First-principles data

Calculations on the (110) surface plane of monoclinic Br1 Ca1 Cl1 (P2/m, #10) (7.1 Å thick) with r²SCAN yield a surface energy γ of 0.3 J m-2.